First-principles data

crystal & space group & case & method & result & measured \\
\hline
Ag$_{2}$B$_{2}$Te$_{3}$Se & C2, No. 5 & - & r2SCAN meta-GGA & magnetic moment 0.00 μB per atom & - \\
perovskite CrYO$_{3}$ & - & - & r2SCAN meta-GGA & bulk modulus 208 GPa & bulk modulus 208 GPa (GdFeO3-type perovskite, isothermal, from high-pressure compression) \\
BeZnSe$_{2}$ & I-42d, No. 122 & temperature: 300, grain: 20, mass of: Zn, mass: 200.6 & Boltzmann equation in r2SCAN, with Zn's mass set to 200.6 & mean lattice thermal conductivity in grains of 20 nm at 300 K by the Boltzmann equation in r2SCAN, with one element's mass changed 1.39 W/(m K) & - \\
Sn$_{3}$Se$_{4}$ & Pbam, No. 55 & - & r2SCAN meta-GGA & shear modulus 13 GPa; Young's modulus 33 GPa & - \\
ordered Ga$_{0.2}$Al$_{0.8}$Sb & I-4, No. 82 & - & r2SCAN meta-GGA & magnetic moment 0.00 μB per atom & - \\
Cd$_{5}$Ag$_{6}$Sr$_{3}$ & Immm, No. 71 & - & r2SCAN meta-GGA & formation energy -0.27 eV per atom & - \\
chalcopyrite AgGaSe2 & I-42d & temperature: 900, bands: hse06, doping: 19 & Boltzmann transport with scattering in proportion to the density of states (r2SCAN's bands fitted to HSE06's, with spin-orbit coupling) & Seebeck coefficient with 10¹⁹ electrons per cm³ at 900 K, with scattering in proportion to the density of states -129 μV/K; Seebeck coefficient with 10¹⁹ holes per cm³ at 900 K, with scattering in proportion to the density of states 358 μV/K & - \\
ScCa$_{2}$O$_{3}$ & Immm, No. 71 & - & r2SCAN meta-GGA & formation energy -3.13 eV per atom & - \\
Zr$_{4}$BN & Cmmm, No. 65 & (100) face & r2SCAN meta-GGA & surface energy 1.91 J/m² & - \\
In$_{4}$Pt$_{2}$Ac & Pnma, No. 62 & - & r2SCAN, from the Fermi surface & mean plasma frequency 3.92 eV & - \\
Ca2(O2)Cl2 & C2/m & - & evGW0 from r2SCAN & least direct gap by evGW0 8.00 eV & - \\
W$_{3}$MgO$_{9}$ & P-3m1, No. 164 & - & r2SCAN meta-GGA & calculated band gap 0.00 eV & - \\